Formula & Space group & System & Theory & Remark & Result \\
\hline
trigonal B$_{3}$S$_{4}$Br & No. 152 & Be atom occupying a B lattice site (Be$_\text{B}$) & r2SCAN+rVV10, against HSE06's band edges & relaxed again to a volume 8% smaller than its try's & position of the defect's donor level below E$_{CBM}$ 2.78 eV \\
orthorhombic CaTi$_{2}$O$_{5}$ & No. 55 & Al atom occupying a Ti lattice site (Al$_\text{Ti}$) & r2SCAN, against HSE06's band edges & - & position of the defect's donor level below E$_{CBM}$ 2.99 eV; deepest defect level measured from the nearest band edge 1.30 eV; acceptor ionization energy 1.30 eV \\
bromellite (beryllium oxide) & - & Na at an interstitial site (Na$_\text{i}$) & r2SCAN, against HSE06's band edges & - & position of the defect's donor level below E$_{CBM}$ 1.76 eV; acceptor ionization energy 7.82 eV; deepest defect level measured from the nearest band edge 1.76 eV \\
tellurite (tellurium dioxide) & - & Sb atom occupying a Te lattice site (Sb$_\text{Te}$) & r2SCAN+rVV10, against HSE06's band edges & relaxed again to a volume 8% smaller than its try's & position of the defect's donor level below E$_{CBM}$ 2.21 eV; dopant acceptor level above the VBM 1.22 eV; deepest defect level measured from the nearest band edge 1.22 eV \\
Cu2GaAlTe4 & I-4 & interstitial H & r2SCAN, against HSE06's band edges & - & position of the defect's donor level below E$_{CBM}$ 0.94 eV; acceptor ionization energy 0.63 eV; deepest defect level measured from the nearest band edge 0.63 eV; formation energy of H_i⁺ at the VBM 1.36 eV \\
tetragonal zinc orthotitanate & No. 122 & H at an interstitial site (H$_\text{i}$) & r2SCAN, against HSE06's band edges & - & position of the defect's donor level below E$_{CBM}$ 1.17 eV; deepest defect level measured from the nearest band edge 1.17 eV; ΔE$_{form}$(H_i, q = +1, E$_{F}$ = E$_{VBM}$) for a H$_{2}$ gas reservoir -2.13 eV \\
tetragonal ordered In$_{0.5}$Al$_{0.5}$P & No. 122 & Si atom occupying a P lattice site (Si$_\text{P}$) & r2SCAN+rVV10, against HSE06's band edges & - & position of the defect's donor level below E$_{CBM}$ 2.13 eV; acceptor ionization energy 0.64 eV; deepest defect level measured from the nearest band edge 0.64 eV; acceptor-related emission peak energy 1.53 eV; classical energy barrier to non-radiative capture at the defect 3.53 eV \\
tetragonal CuAlSi$_{2}$As$_{4}$ & No. 82 & H at an interstitial site (H$_\text{i}$) & r2SCAN, against HSE06's band edges & - & position of the defect's donor level below E$_{CBM}$ 0.75 eV; acceptor ionization energy 0.66 eV; deepest defect level measured from the nearest band edge 0.66 eV; formation energy of H_i⁺ at the VBM 1.22 eV \\
tetragonal ordered Mg$_{0.25}$Zn$_{0.75}$Se & No. 121 & H at an interstitial site (H$_\text{i}$) & r2SCAN, against HSE06's band edges & - & position of the defect's donor level below E$_{CBM}$ 0.98 eV; deepest defect level measured from the nearest band edge 0.98 eV; acceptor ionization energy 1.70 eV; formation energy of H_i⁺ at the VBM 0.61 eV \\
triclinic Li$_{2}$Sn$_{3}$O$_{7}$ & No. 2 & Al atom occupying a Sn lattice site (Al$_\text{Sn}$) & r2SCAN+rVV10, against HSE06's band edges & - & position of the defect's donor level below E$_{CBM}$ 2.94 eV; acceptor ionization energy 1.66 eV; deepest defect level measured from the nearest band edge 1.66 eV \\
monoclinic Ta$_{2}$SiO$_{7}$ & No. 15 & H at an interstitial site (H$_\text{i}$) & r2SCAN, against HSE06's band edges & - & position of the defect's donor level below E$_{CBM}$ 0.71 eV; acceptor ionization energy 4.43 eV; deepest defect level measured from the nearest band edge 0.71 eV; ΔE$_{form}$(H_i, q = +1, E$_{F}$ = E$_{VBM}$) for a H$_{2}$ gas reservoir -2.58 eV \\
triclinic K$_{8}$Ag$_{8}$Mg$_{8}$HfSn$_{7}$O$_{32}$ & No. 1 & Pd atom occupying an Ag lattice site (Pd$_\text{Ag}$) & r2SCAN+rVV10, against HSE06's band edges & - & position of the defect's donor level below E$_{CBM}$ 2.06 eV; acceptor ionization energy 2.02 eV; deepest defect level measured from the nearest band edge 0.95 eV; acceptor-related emission peak energy 1.66 eV; classical energy barrier to non-radiative capture at the defect 1.96 eV \\
rhombohedral ordered Ga$_{0.5}$Al$_{0.5}$Te & No. 160 & H at an interstitial site (H$_\text{i}$) & r2SCAN+rVV10, against HSE06's band edges & - & position of the defect's donor level below E$_{CBM}$ 1.15 eV; acceptor ionization energy 0.21 eV; deepest defect level measured from the nearest band edge 0.21 eV; formation energy of H_i⁺ at the VBM 1.12 eV \\
chalcopyrite magnesium silicon phosphide & - & B atom occupying a Si lattice site (B$_\text{Si}$) & r2SCAN, against HSE06's band edges & - & position of the defect's donor level below E$_{CBM}$ 1.47 eV; acceptor ionization energy 0.53 eV; deepest defect level measured from the nearest band edge 0.53 eV; defect emission peak energy 1.22 eV; classical energy barrier to non-radiative capture at the defect 1.13 eV \\
tetragonal AgAu$_{2}$TaSe$_{4}$ & No. 111 & H at an interstitial site (H$_\text{i}$) & r2SCAN+rVV10, against HSE06's band edges & - & position of the defect's donor level below E$_{CBM}$ 1.12 eV; acceptor ionization energy 0.40 eV; deepest defect level measured from the nearest band edge 0.40 eV; formation energy of H_i⁺ at the VBM 1.36 eV \\
orthorhombic MgSb$_{2}$S$_{4}$ & No. 62 & Sn atom occupying a Sb lattice site (Sn$_\text{Sb}$) & r2SCAN, against HSE06's band edges & - & position of the defect's donor level below E$_{CBM}$ 1.27 eV; acceptor ionization energy 0.70 eV; deepest defect level measured from the nearest band edge 0.70 eV; classical energy barrier to non-radiative capture at the defect 0.35 eV \\